crystal & symmetry & functional & remark & energy relative to the composition-weighted average of CaLa$_{2}$RhO$_{6}$ and CaLa$_{2}$RhS$_{6}$ in their R$\bar{3}$ forms [meV/atom] \\
\hline
Ca1 La2 O2 Rh1 S4 & P$\bar{1}$ & r²SCAN & doubtful: the cell and its end members may not have kept one structure & -62.19 \\